DFT results

crystal & symmetry & theory & result \\
\hline
La2O2Te & I4/mmm & DFT (r2SCAN) & density ρ 6.47 g/cm³; E_hull (compound itself excluded from the hull) -219 meV/atom; cohesive energy of the solid 6.46 eV/atom \\
(1 0 1) Ta3Ru8Al5 surface & I4/mmm & DFT (r2SCAN) & work function φ 4.2 eV \\